Simulation summary

crystal	space group	method	remark	alloy formation enthalpy from the C2/m parent compounds K$_{5}$AuI$_{4}$ and K$_{5}$AuBr$_{4}$ [meV atom⁻¹]
K5AuI2Br2	Cm	HSE06 hybrid DFT	doubtful: it includes the strain energy of another functional's geometry	4.795